First-principles data

compound, space group, system, functional, remark, result
Cd2HgSe2Te, Cm, "(010) surface, 6.6 Å film", PET-OMat-S (machine-learned potential), -, surface energy per unit area 0.21 J/m^2
BaMo₂O₆, "P-31m, trigonal", -, HSE06, -, theoretical bandgap 0.00 eV
Rb₂TeSe₂ (110), "Cmc2₁, orthorhombic", 19.0 Å thick film, MS0, doubtful: it includes the strain energy of another functional's geometry, surface energy per unit area 0.18 J/m^2
MgHfZn₂, "P4/mmm, tetragonal", -, r2SCAN, -, V/N 17.3 Å³/atom
LiMn₃S₄F₂, "P-3m1, trigonal", "P_{S} defect (3-fold site), 1/12 substitution", HSE06, doubtful: it includes the strain energy of another functional's geometry, substitutional energy 1.73 eV
BeCu₂SiSe₄, "I-42m, tetragonal", "Sb_{Se} defect, 1/16 substitution", HSE06, doubtful, theoretical largest energy gap near the Fermi level 0.569 eV
Ga₈Al₄As₂BiSb₉, "P3m1, trigonal", middle dopant pair, PET-OMat-S (machine-learned potential), -, E_int of the pair (< 0 for attraction) -0.103 eV
ε-W₂C (11-20), -, 5.2 Å thick film, r2SCAN, -, surface energy per unit area 3.37 J/m^2
CaCu3Ir4O12, Im-3, "Fe substituting for Cu, 1 in 6", TM, -, spin polarization near the Fermi level 19.08 %; total spin magnetic moment of the cell 1.242 Bohr magnetons; maximum local spin moment 2.557 Bohr magnetons
Y₂BiTe (11-20), "R-3m, rhombohedral", 10.9 Å thick film, r2SCAN, -, avg. NN distance rNN 3.051 Å; slab thickness between the outermost nuclei 9.352 Å; min. internuclear distance 2.947 Å
CaMgC₃, "Pmn2₁, orthorhombic", -, r2SCAN, -, harmonic average of the effective mass of holes over crystal directions 1.196 m_0; polycrystalline shear modulus in the Voigt-Reuss-Hill approximation 29.80 GPa; Hill-averaged Young's modulus 79.08 GPa; VRH Poisson's ratio 0.327; polycrystalline longitudinal sound velocity 7.119 km s⁻¹; aggregate shear-wave velocity VS 3.610 km s⁻¹
Ca₂RhNiGe₂, "P-4m2, tetragonal", -, r2SCAN, -, lattice parameter along the a axis 4.177 Å; c-axis lattice parameter 6.773 Å
CrB-type YSi (001), "Cmcm, orthorhombic", 11.4 Å thick film, PBEsol, -, workfunction 3.25 eV
TiTaGe, "P31m, trigonal", "neutral v_{Ge} defect (9-fold site), 27-atom simulation cell, with respect to the elemental phases", PET-OMAD-S (machine-learned potential), -, defect formation enthalpy ΔHf 3.32 eV
BaAl₂Ge₂ (100), "I4/mmm, tetragonal", 8.5 Å thick film, PBEsol, doubtful, N(E) within ~0.2 eV of EF 0.468 states/eV per atom
InGa₂As₂Sb (100), "Imm2, orthorhombic", 4.2 Å thick film, r2SCAN, -, IP 5.24 eV